Computed values

Within DSH, a Si-on-As substitution (site 3 of 6) in ordered Ga0.5Al1.5BAs3 (P3m1, trigonal) (1/24 substitution) (remark: doubtful) is found to have a total magnetic moment per cell of 0.000 μ_B and a largest single-site spin moment (m_max) of 0.000 μ_B.
Within r²SCAN+rVV10, a sheet of MgMn2Cl6 (C2/m) (2 layers) (remark: not the ground state) is found to have an IP of 6.88 eV.
Fr2NaAgS2 (C2/m, monoclinic) was studied in PBEsol, where its m_e* equals 0.38 m_e.
Within r²SCAN+D3(BJ)-ATM, a C-on-O substitution (site 1 of 2) in trirutile magnesium tantalate (1/24 substitution) is found to have a total magnetic moment per cell of 2 μ_B and a largest single-site spin moment (m_max) of 1.076 μ_B.
Within PBEsol, a TiIn(100) slab (Pmma, orthorhombic) (film 9.7 angstroms in thickness) is found to have a vacuum work function of 4.28 eV.
L12 PdCu3 was studied in LDA (VWN), where its density of electronic states g(E) within roughly 0.4 eV on either side of the Fermi level equals 0.397 states/eV per atom.
Neutral Al on the Cr site (next to 10 Al and 4 Cr) in CrAl (Pnma, orthorhombic) (32-site supercell, μ_Al at the Al-rich limit) was studied in PET-OMat-S (machine-learned potential), where its formation energy equals 0.43 eV.
W3VS5Se3 (P3m1, trigonal) was studied in r²SCAN, where its density of electronic states g(E) within roughly 0.4 eV on either side of the Fermi level equals 0.107 states/eV per atom, its near-E_F spin polarization equals -39.76 % and its largest single-site spin moment (m_max) equals 0.959 μ_B.